Simulation summary

With GGA-PBEsol, we obtain for carbon at the Σ13 (431)[-111] symmetric tilt boundary of face-centered cubic Cu (one solute atom per 0.98 nm²) (remark: only its sign in r2SCAN was checked against measurements) a ΔW_sep per solute atom (Rice-Wang), as-cleaved solute site, negative for embrittlement of 0.40 eV. Calculations on interstitial F at the Σ9 (221)[1-10] STGB in NiAl (CsCl type) (one solute atom per 0.74 nm²) with r²SCAN (remark: not checked against measurements; the cut leaves faces that lie above the crystal's plain ones) yield a Rice-Wang change in cleavage work per impurity atom (negative when embrittling), impurity at its minimum-energy site on either cleaved surface of -2.43 eV, a W_sep(segregated) − W_sep(clean), solute at the lowest-energy site on either fracture surface of -0.53 J/m2 and a surface binding energy of the solute with respect to an interstitial site in bulk NiAl, most stable site on either fracture surface, negative for binding of -4.70 eV. Calculations on Si-site As at the commensurate MoSi2(110)/TaN(0001) heterointerface, with tetragonal MoSi2 and Ta-terminated TaN of WC type (one solute atom per 0.71 nm², matched at 4:9 surface cells, rotated by 0.1°, TaN strained by 2.8% and 2.5%) with r²SCAN (remark: this method missed its lab check; an idealized interface, with no sites tried inside the TaN; the host has moments that may be an artifact; the conductor would break within itself first) yield a solute-induced change in the work of separation per solute atom in the Rice-Wang model, solute on the MoSi2 side after fracture (negative = embrittling) of -0.79 eV and a change in work of separation per unit area, solute on the MoSi2 fracture surface of -0.18 J/m2. Calculations on interstitial F at the coincidence interface of tetragonal MoSi2(110) with Ti-terminated TiN(111) (one solute atom per 0.71 nm², matched at 4:9 surface cells, rotated by 0.1°, TiN strained by 0.9% and 0.6%) with GGA-PBEsol (remark: the same calculation in r2SCAN missed its lab check; an idealized interface, with no sites tried inside the TiN; the conductor would break within itself first) yield a solute-induced change in the work of separation per solute atom in the Rice-Wang model, solute on the TiN side after fracture (negative = embrittling) of -3.75 eV. With RPBE, we obtain for Cl at the coincidence interface of Ru(0001) with Si-terminated 3C-SiC(111) (one solute atom per 0.76 nm², matched at 4:3 surface cells, rotated by 30°, SiC strained by 1.4% and 1.4%) (remark: the same calculation in r2SCAN missed its lab check; an idealized interface, with no sites tried inside the SiC; includes a transfer of charge that parted faces wouldn't have) a solute-induced change in the work of separation per solute atom in the Rice-Wang model, solute on the SiC side after fracture (negative = embrittling) of -5.14 eV. With GGA-PBEsol, we obtain for Bi at the coincidence interface of Cu(111) with Al-terminated α-Al2O3(0001) (one solute atom per 0.72 nm², matched at 13:4 surface cells, rotated by 13.9°, Al2O3 strained by -4.2% and -4.2%) (remark: the same calculation in r2SCAN missed its lab check; an idealized interface, with no sites tried inside the Al2O3; the cell's two interfaces act on each other across the thin layer; the fracture surfaces are metastable) a free-surface minus interface segregation energy per solute atom (Rice-Wang, negative = embrittling), with the solute on the Cu fracture surface of -1.83 eV. Calculations on Fe segregated at the Σ9 (114)[1-10] symmetric tilt grain boundary in bcc Mo (one solute atom per 0.84 nm²) with GGA-PBEsol (remark: only its sign in r2SCAN was checked against measurements) yield a Rice-Wang change in cleavage work per impurity atom (negative when embrittling), impurity at its minimum-energy site on either cleaved surface of 0.45 eV. Calculations on interstitial O at the coincidence interface of Pnma NiSi(010) with two sheets of graphene (one solute atom per 1.13 nm², matched at 4:21 surface cells, rotated by 12.6°, graphene strained by 2.4% and 1%) with r2SCAN+rVV10 (remark: the same calculation in r2SCAN missed its lab check; an idealized interface, with no sites tried inside the graphene) yield a solute-induced change in the work of separation per solute atom in the Rice-Wang model, solute on the NiSi side after fracture (negative = embrittling) of -0.18 eV and a change in work of separation per unit area, solute on the NiSi fracture surface of -0.03 J/m2. With GGA-PBEsol, we obtain for interstitial H segregated to the RuAl(110)/WC-structured TaN(0001) interface with Ta termination of the TaN (one solute atom per 1.51 nm², matched at 6:10 surface cells, rotated by 24.7°, TaN strained by 1.6% and -0.5%) (remark: the same calculation in r2SCAN missed its lab check; an idealized interface, with no sites tried inside the TaN; the conductor would break within itself first) a solute-induced change in the work of separation per solute atom in the Rice-Wang model, solute on the RuAl side after fracture (negative = embrittling) of -0.64 eV. With RPBE, we obtain for Re at the Mo(110)/TaN(0001) coincidence interface with N-terminated WC-type TaN (one solute atom per 1.05 nm², matched at 15:14 surface cells, rotated by 0.4°, TaN strained by 1.4% and -0.7%) (remark: the same calculation in r2SCAN missed its lab check; an idealized interface, with no sites tried inside the TaN; the fracture surfaces are metastable) a solute-induced change in the work of separation per solute atom in the Rice-Wang model, solute on the TaN side after fracture (negative = embrittling) of 1.00 eV. Calculations on fluorine at the [1-10] tilt Σ3 (112) symmetric coincidence-site-lattice grain boundary in BCC W (one solute atom per 0.74 nm²) with r²SCAN (remark: only its sign was checked against measurements) yield a Rice-Wang change in cleavage work per impurity atom (negative when embrittling), impurity at its minimum-energy site on either cleaved surface of -6.03 eV and a W_sep(segregated) − W_sep(clean), solute at the lowest-energy site on either fracture surface of -1.31 J/m2. With GGA-PBEsol, we obtain for Cu segregated to the coincidence interface between Mo(110) and Ru(0001) (one solute atom per 1.05 nm², matched at 15:16 surface cells, rotated by 24.7°, Ru strained by 3% and 0.9%) (remark: the same calculation in r2SCAN missed its lab check; an idealized interface, with no sites tried inside the Ru) a free-surface minus interface segregation energy per solute atom (Rice-Wang, negative = embrittling), with the solute on the Ru fracture surface of 0.07 eV. Calculations on Ti at the Rh(111)/Ti-terminated TiN(111) coincidence interface (one solute atom per 1.00 nm², matched at 16:13 surface cells, rotated by 13.9°, TiN strained by -0.4% and -0.4%) with RPBE (remark: the same calculation in r2SCAN missed its lab check; an idealized interface, with no sites tried inside the TiN; the conductor would break within itself first) yield a free-surface minus interface segregation energy per solute atom (Rice-Wang, negative = embrittling), with the solute on the Rh fracture surface of -0.41 eV. With r²SCAN, we obtain for interfacial Co at coincident Cu(001)/TiN(001) (one solute atom per 0.83 nm², matched at 13:9 surface cells, rotated by 33.7°, TiN strained by 1.5% and 1.5%) (remark: this method missed its lab check; an idealized interface, with no sites tried inside the TiN) a free-surface minus interface segregation energy per solute atom (Rice-Wang, negative = embrittling), with the solute on the Cu fracture surface of 0.46 eV and a solute-induced change in work of separation, with the solute on the Cu side after fracture of 0.09 J/m2. With RPBE, we obtain for W on the Cu site at the (101)[010] symmetric tilt grain boundary in θ-CuAl2 (one solute atom per 0.92 nm²) (remark: not checked against measurements; a lower structure of the clean boundary exists) a ΔW_sep per solute atom (Rice-Wang), as-cleaved solute site, negative for embrittlement of 0.65 eV. Calculations on Mo at the Rh(111)/α-quartz SiO2(0001) coincidence interface with O-terminated SiO2 (one solute atom per 0.81 nm², matched at 13:4 surface cells, rotated by 13.9°, SiO2 strained by -1.5% and -1.5%) with r²SCAN (remark: this method missed its lab check; an idealized interface, with no sites tried inside the SiO2; the host has moments that may be an artifact; the fracture surfaces are metastable; the bare oxygen-rich face may have a lower form) yield a free-surface minus interface segregation energy per solute atom (Rice-Wang, negative = embrittling), with the solute on the Rh fracture surface of 0.97 eV and a solute-induced change in work of separation, with the solute on the Rh side after fracture of 0.19 J/m2.